Simulation summary

## Ca3IrSn3 in C2/m
r²SCAN results
N(EF) with SOC: 0.48 per eV per atom

## Mg-Au-Al compound Mg2Au4Al3 in #64
r²SCAN results
N(EF) with SOC: 0.29 per eV per atom

## Co2Pd3Pt in C2/m
r²SCAN results
N(EF) with SOC: 0.78 per eV per atom

## radium rhodium iridium oxide RaRhIrO6 in #149
r²SCAN results
N(EF) with SOC: 0.20 per eV per atom